formula  symmetry  functional  remark  magnetic moment [μB per atom]
MnFe$_{3}$Sc$_{4}$O$_{12}$  P31m  r2SCAN+U  the magnetic order is undecided  0.00
Mn$_{5}$Ge$_{2}$SiB  Cmcm  DFT-r2SCAN  -  1.44
YZrIrO$_{6}$  P2/c  DFT-r2SCAN  -  0.00
cubic KTaO$_{3}$  -  DFT-r2SCAN  -  0.00
CaCr2O4  C2/m  r2SCAN+U  -  0.00
MnSb$_{2}$Se$_{5}$  Cc  r2SCAN+rVV10  -  0.39
FeAlSi  P4mm  DFT-r2SCAN  -  0.00
AuCrSnTe5  P21/m  r2SCAN+rVV10  -  0.42
Ba$_{2}$CrS$_{4}$  Pnma  DFT-HSE06  -  0.00
CeScCdH$_{7}$  C2/m  DFT-r2SCAN  the magnetic order is undecided  0.00
Ti$_{2}$NbO$_{5}$  Cc  r2SCAN+U  -  0.08
NiO  P6$_{3}$/mmc  r2SCAN+U+rVV10  -  0.00
Co$_{2}$PdGa$_{2}$  Immm  DFT-r2SCAN  -  0.64
NbO$_{2}$  Immm  r2SCANh  -  0.00
Pd3AgGe  I4/mmm  DFT-r2SCAN  -  0.00
CdGa$_{2}$SnSb$_{4}$  I-4  r2SCAN+rVV10  -  0.00
CaMnN$_{2}$  P2$_{1}$/c  DFT-PBEsol  the magnetic order is undecided  0.00
CoIn$_{2}$  Fddd  DFT-r2SCAN  the magnetic order is undecided  0.00
Al$_{3}$B$_{8}$  Fmmm  DFT-r2SCAN  -  0.00
KBaLaScInN$_{4}$  P4/nmm  DFT-r2SCAN  the magnetic order is undecided  0.04
Au$_{2}$SbO$_{3}$  C2/m  r2SCAN+rVV10  the magnetic order is undecided  0.03
La$_{2}$WO$_{5}$  I4/m  DFT-r2SCAN  -  0.00
Ga$_{2}$TiO$_{2}$  P2/c  DFT-r2SCAN  the magnetic order is undecided  0.01
Mn3FeGe3  P-1  DFT-r2SCAN  the magnetic order is undecided  0.00
NaRuO$_{3}$  R-3  DFT-r2SCAN  -  0.00
Cu$_{6}$ZnSn  Pmm2  DFT-r2SCAN  -  0.00
ZnMnO$_{2}$  I-42d  r2SCAN+U  -  0.00
MnCo2Ir  P4mm  DFT-r2SCAN  -  1.02
Ti4Ni4Si7  I4/mmm  DFT-r2SCAN  -  0.00
BaZnPtTe$_{3}$  Pnma  DFT-r2SCAN  -  0.00
Ge$_{2}$SiO$_{6}$  Pnnm  DFT-HSE06  -  0.00
PdZrF$_{8}$  P4$_{2}$/m  r2SCAN+rVV10  -  0.00